Calculated properties

| compound | symmetry | method | electron effective mass m* [mₑ] |
|---|---|---|---|
| monoclinic CaCd2TeO6 | P21/c | DFT (r2SCAN) | 0.31 |
| Y2O3 | P21/m | DFT (r2SCAN) | 1.50 |
| monoclinic SrNF | C2/m | DFT (r2SCAN) | 0.91 |
| rhombohedral Lu(OH)3 (lutetium trihydroxide) | R-3 | DFT (r2SCAN) | 0.48 |
| HfRuTe | F-43m | DFT (r2SCAN) | 0.21 |
| trigonal CaPaUS6 | P-31c | r²SCAN+rVV10 | 12.00 |
| Al2SiO4F2 | Pnma | DFT (r2SCAN) | 0.46 |
| monoclinic Se2Br2 (selenium(I) bromide) | P21/c | r²SCAN+rVV10 | 0.98 |
| orthorhombic TlBiSeCl2 | Cmcm | r²SCAN+rVV10 | 0.16 |
| LiBa3Ir2O9 | P63/mmc | DFT (r2SCAN) | 4.50 |
| monoclinic Tl2PaI2Cl4 | C2/m | r²SCAN+rVV10 | 20.00 |
| NaHCl2 | R-3m | DFT (r2SCAN) | 0.46 |
| rhombohedral CsIrTe2 | R3m | r²SCAN+rVV10 | 0.36 |
| KNaSe3 | Cmc21 | r²SCAN+rVV10 | 0.58 |
| triclinic Cs4CdGe2O7 | P-1 | DFT (r2SCAN) | 0.48 |
| Ca4NH5 | Immm | DFT (r2SCAN) | 0.95 |
| shortite Na2Ca2(CO3)3 | - | DFT (r2SCAN) | 0.77 |
| orthorhombic Cs5As2Br2 | Cmce | r²SCAN+rVV10 | 2.30 |
| triclinic C18H4Cl4N4S4 | P-1 | r²SCAN+rVV10 | 1.60 |
| Cs2CaCdP2 | P-4m2 | r²SCAN+rVV10 | 0.27 |
| rhombohedral CaMg2WO6 | R3 | DFT (r2SCAN) | 5.40 |
| monoclinic C26H36N2O10Zn | C2 | r²SCAN+rVV10 | 13.00 |
| spinel silver orthomolybdate | - | DFT (r2SCAN) | 0.96 |
| monoclinic TiICl3 | P21/m | r²SCAN+rVV10 | 5.50 |